{"formula": "wurtzite AlN", "sg": "P63mc", "case": "B on Al's site next to interstitial N, charge 0, spin 1/2, about Cs symmetry, nucleus: N with 1 N at 1.36 Å and 3 Al at 1.88 to 1.94 Å, 1.36 Å from the atom with the most spin", "xc": "hybrid DFT (HSE06)", "a_iso(¹⁴N) [MHz]": 5.07, "¹⁴N anisotropic hyperfine constant b (A∥ = a + 2b) [MHz]": 13.5, "quadrupolar coupling constant CQ for nitrogen-14 [MHz]": -3.57, "asymmetry parameter of the electric-field-gradient (EFG) tensor": 0.84, "Voronoi spin population of the atom [electrons]": 0.242, "s-orbital spin population in the atom's PAW sphere [electrons]": 0.005}